DFT results

DFT (PBEsol) predicts that ZrMgSi (P-6m2) has an E_f of -0.3 eV/atom. PET-MAD-S 1.6 (machine-learned potential) gives Cu2Ga2LaZr (P-6m2) a volume of 19 Å³ per atom. DFT (PBEsol) predicts that Sc4Ir2Cu (R-3m) (remark: without LO-TO splitting) has an ω_max(Γ) of 269 cm^-1. r2SCAN meta-GGA gives Na2Rb2S3SeZr (P1) (in the unit cell of Cs2Na2ZrS3Se) (remark: without LO-TO splitting) an ω_max(Γ) of 377 cm^-1.